When Zr4IrSi4 in C2/m is calculated with r²SCAN, the formation energy is -1.05 eV atom⁻¹.
When Ba2HgPdO4 in P4/mmm is calculated with r²SCAN, the volume per atom is 19.4 Å3/atom.
When cesium tellurite (Cs2TeO3) in P321 is calculated with HSE06, the formation energy is -1.46 eV atom⁻¹.
We ran r²SCAN on Mg2ScRuO6 in P-1 and found that its density is 4.42 g cm⁻³, its formation energy ΔEcp relative to the most competing phases is 55 meV/atom and its cohesion energy is 5.57 eV atom⁻¹.
We ran r2SCAN+rVV10 on Cs2KAlAs2 in Pccm and found that its volume per atom is 33.7 Å3/atom.
We ran HSE06 on HgCdO2 in C2/m and found that its computed min. direct gap is 1.95 eV.
We ran GGA-PBE on Sc2NiB6 in P4/mbm (no spin) and found that its formation energy is -0.61 eV atom⁻¹.
When ScB3C3 in Pm-3n is calculated with r²SCAN, the density is 3.60 g cm⁻³, the cohesion energy is 6.46 eV atom⁻¹ and the N(EF) is 0.278 per eV per atom.
When wurtz-stannite Cu2HgSiS4 is calculated with r²SCAN, the density is 5.23 g cm⁻³, the formation energy ΔEcp relative to the most competing phases is -4 meV/atom and the cohesion energy is 3.59 eV atom⁻¹. As measured, it has a density of 5.2271 g/cm³ (orthorhombic, X-ray density).
When Fe2(NH3)2N3H3 in R32 is calculated with r²SCAN, the computed band gap is 2.57 eV.
When KGe3AsS5 in P1 is calculated with r2SCAN+rVV10, the formation energy is -0.53 eV atom⁻¹.
When Y2O2(TeO3) in P21 is calculated with GGA-PBE, the formation energy is -2.63 eV atom⁻¹.
When tellurium (Te) in Pm-3m is calculated with GGA-PBE, the density is 6.46 g cm⁻³, the formation energy ΔEcp relative to the most competing phases is 46 meV/atom, the cohesion energy is 2.37 eV atom⁻¹ and the N(EF) is 0.59 per eV per atom. Experiment gives Te (P3121) a cohesive energy of 197 kJ/mol (atomisation energy). Experiment gives Te (hexagonal (trigonal symmetry), P3121) a density of 6.24 g/cm³ (298 K).
We ran GGA-PBE on Sc2Zr2NbGa3 in I4/m and found that its volume per atom is 19.4 Å3/atom.
We ran r²SCAN on NH4H in F-43m and found that its formation energy is -0.09 eV atom⁻¹.
When Lu3O4F in R-3m is calculated with HSE06, the volume per atom is 13.3 Å3/atom.